Calculated properties

Cd2AsBr in R3m was studied in PET-OMat-S (machine-learned potential), where its lowest optical phonon at the zone centre (negative if imaginary) equals 32.36 cm⁻¹. Within DFT (r2SCAN), monoclinic SnGeSi$_{2}$O$_{8}$ in P2/m is found to have a mean electron mass of 0.30 electron masses.